Calculated properties

Compound	Theory	Remark	SD of the (+1/-1) CTL over sites [eV]
Cl on O's site in amorphous InGaZnO4 of low density (5.53 g/cm³)	HISS	a learned potential made the glass; not checked against measurements; some of its traps are shallow in r2SCAN, and may ionise in a larger cell	0.13